Within transition-state theory on HSE06-D3(BJ)//r2SCAN+rVV10, the etch step CH3Cl(g) → CH3 (on 1 O) + Cl (on 1 Mg) (CH3Cl breaking its C-Cl bond) on bare MgO(100) (1.41 nm² cell) (remark: not checked against measurements) is found to have a log10 of the rate of crossing the barrier in s⁻¹ (from the gas at 1 Torr, per free site, 25 °C) of -20.8, a log10 of the rate of crossing the barrier in s⁻¹ (from the gas at 1 Torr, per free site, 250 °C) of -10.7, a log10 of the rate of crossing the barrier in s⁻¹ (from the gas at 1 Torr, per free site, 600 °C) of -5.1, a log10 of the rate constant of crossing the barrier in s⁻¹ (from the adsorbed state, 25 °C) of -18.2, a log10 of the rate constant of crossing the barrier in s⁻¹ (from the adsorbed state, 250 °C) of -5.1 and a log10 of the rate constant of crossing the barrier in s⁻¹ (from the adsorbed state, 600 °C) of 1.9.
the gas-phase reaction AlMe2(OiPr) → AlMe2(OH) + propene was studied in r2SCAN-D4//PBE0-D3(BJ) (remark: not checked against measurements), where its activation enthalpy at 298 K (one step) equals 242.8 kJ/mol.
the gas-phase reaction SiBr2I2 → SiBr2 + I2 was studied in RPBE//PBE0-D3(BJ) (remark: not checked against measurements), where its reaction enthalpy at 298 K equals 223.7 kJ/mol.
A C atom (in a molecule with no bond to the surface; bonded to H, O and C) of intact adsorbed butanal on amorphous SiO<sub>2</sub> with 4.1 OH groups/nm² (surface coverage 0.69 nm⁻²) was studied in r2SCAN ΔSCF on r2SCAN+rVV10 geometries (remark: not checked against measurements; one small patch, and a learned potential made the glass; the surface is metastable, as it has a lower form; at best metastable, as a reacted form is lower), where its initial-state part of the C 1s shift (relative to C bonded to H, O and C in gaseous butanal) equals 1.23 eV.
Within r2SCAN meta-GGA, an H that isn't a hydroxyl's at interstitial H (charge 0; with a neutral H atom or a hole on O) in amorphous multicomponent oxide with In, Ga and Zn cations in a mole ratio of 3:1:2 (remark: a learned potential made the glass; such forms are almost never the stable ones; most sites ionize in HSE06) is found to have an isotropic ¹H hyperfine coupling (mean over 9 sites) of 788 MHz, an isotropic ¹H hyperfine coupling (lowest of 9 sites) of 326 MHz, an isotropic ¹H hyperfine coupling (highest of 9 sites) of 1289 MHz, a scatter (1σ) of the isotropic ¹H hyperfine coupling (over 9 sites) of 310 MHz, an isotropic ¹H hyperfine coupling (mean over the 3 sites where it's bonded to 1 In and 1 Zn) of 683 MHz and an isotropic ¹H hyperfine coupling (mean over the 3 sites where it's bonded to 2 Zn) of 661 MHz.
Within ωB97M-V/SMD//B3LYP-D4 with no outer waters, aqueous [Sb(C5H7O2)(OH)2] (seesaw, singlet, ligand bound by 2 carbonyl O; ligand, in any protonation state: acetylacetonate) is found to have an intrinsic atomic orbital charge on Sb of 1.62 e, an intrinsic atomic orbital charge on the acetylacetonate ligand of -0.50 e, a mean intrinsic atomic orbital charge per hydroxide ligand of -0.56 e and an intrinsic atomic orbital charge on the most positive H of 0.395 e.
the aqueous cleavage of the Sn-O bond of Sn(OH)3-OSn(OH)3 (a cluster model of SnO2) by OH⁻ (6 further explicit waters, etchant at 1 mol/L, hydrolysis) was studied in LC-ωPBE-D3(BJ)/SMD//B3LYP-D4 (remark: this method missed its lab check; the change with temperature is unreliable; rough, as its top isn't a saddle; the metal has fewer neighbors than in many solids, so may react far more easily than its film; the metal may hold too few waters; ωB97M-V's barriers on metals are below measured ones; forms with a further bridge, which can be much lower, were left out), where its log10 of the Eyring rate per bond in s⁻¹ (80 °C, 1 mol/L of etchant) equals 8.1.
outward diffusion of N at the Ni/Si-terminated NiSi(111) surface (axes b < a < c, the most weakly bound atom of an adsorbed layer of 5.2 N atoms/nm² (4 per cell), with the others left on the surface, from its most stable site 2.15 to 4.3 Å deep to that up to 2.15 Å deep) was studied in r2SCAN+rVV10 on rescaled rev-vdW-DF2 geometries (remark: not checked against measurements; the layer reconstructs the surface, and other reconstructions may be lower), where its overall barrier (without zero-point energy) equals 0.97 eV.
A surface Ru atom (bonded to H, 6 Al and 4 Ru, and to C and Ga of the adsorbate; 0.2 Å above the adsorbate-free surface's top heavy atom) beside intact adsorbed GaEt3 on bare (110) face of RuAl (surface coverage 1.00 nm⁻²) was studied in r2SCAN ΔSCF on r2SCAN+rVV10 geometries (remark: its lab check passed, but had no case like this; partly dissociated, with a bond stretched by over 18%; at best metastable, as a reacted form is lower), where its core-level Ru 3d5/2 binding-energy shift (relative to the substrate's own line) equals 0.13 eV, its initial-state part of the Ru 3d5/2 shift (relative to the substrate's own line) equals 0.23 eV and its final-state (screening) part of the Ru 3d5/2 shift (relative to the substrate's own line) equals -0.10 eV.
Within CCSD(T)//ωB97X-D3(BJ), the gas-phase ion-pair formation e⁻ + iPr → C3H6⁺ + H⁻ + e⁻ (parent molecule: isopropyl radical) (remark: not checked against measurements) is found to have a thermochemical threshold energy at 0 K of 10.47 eV.
CCHCH<sub>2</sub>CCCHCHC* → CCH<sub>2</sub>CHC* + CCHCHC* on Ru(0001) was studied in optB88-vdW//rev-vdW-DF2 (remark: not checked against measurements), where its reaction energy (each species adsorbed separately) equals -0.45 eV.
charge-compensated La/Ge co-doped polar orthorhombic ZrO<sub>2</sub> (Pca2_1) with La on 6.25% and Ge on 3.12% of cation sites and vacancies on 1.56% of O sites (zero pressure, single Zr<sub>29</sub>La<sub>2</sub>GeO<sub>63</sub> SQS realization, uniform (no nucleation or domain walls) switching via Pbcm with through-plane O displacement past the cations) was studied in r2SCAN+rVV10 (remark: this method missed its lab check; real films switch at far lower fields), where its intrinsic coercive field from the path's steepest slope (forward) equals 17.7 MV/cm and its intrinsic coercive field from the path's steepest slope (backward) equals 15.5 MV/cm.
hexagonal wurtzite Al<sub>0.75</sub>Sc<sub>0.25</sub>N having Be on 6.25% of its cation sites and compensating vacancies on 2.08% of its N sites (σ = 0, monodomain, single SQS configuration, Al<sub>33</sub>Sc<sub>12</sub>Be<sub>3</sub>N<sub>47</sub>) was studied in DFT-LDA (remark: not checked against measurements), where its piezoelectric constant e33 equals 2.30 C/m², its piezoelectric constant e31 equals -0.69 C/m², its piezoelectric constant e15 equals -0.29 C/m² and its piezoelectric constant e31,f of a clamped film equals -1.98 C/m².
Within DFT (PBEsol), tetragonal (P42/nmc) ZrO2 with Ba on 3.12% of the cation sites and compensating vacancies on 1.56% of the O sites (clamped to the polar phase's (111) plane at 0% biaxial strain, in its own lowest orientation, one quasi-random Zr31BaO63 cell) (remark: not checked against measurements) is found to have a mean optical permittivity of 5.52.
Within transition-state theory with Eckart tunneling on PBE0-D3(BJ)//ωB97X-D3(BJ), the gas-phase ligand exchange via proton transfer TaCl5 + (CH3)2NNH2 → Ta(CH3N(CH3)NH)Cl4 + HCl (remark: the same calculation in ωB97M-V missed its lab check on rates) is found to have a log10 of the rate constant in cm³ molecule⁻¹ s⁻¹ (100 °C, high-pressure limit) of -14.3, a log10 of the rate constant in cm³ molecule⁻¹ s⁻¹ (200 °C, high-pressure limit) of -14.5, a log10 of the rate constant in cm³ molecule⁻¹ s⁻¹ (300 °C, high-pressure limit) of -14.5 and a log10 of the rate constant in cm³ molecule⁻¹ s⁻¹ (400 °C, high-pressure limit) of -14.6.
Within ωB97X-D3(BJ), gaseous GeOF⁺ (singlet, cation of: fluorooxogermanium) is found to have a Hirshfeld charge on the Ge atom of 1.21 e, a Hirshfeld charge on the O atom of -0.17 e and a Hirshfeld charge on the F atom of -0.04 e.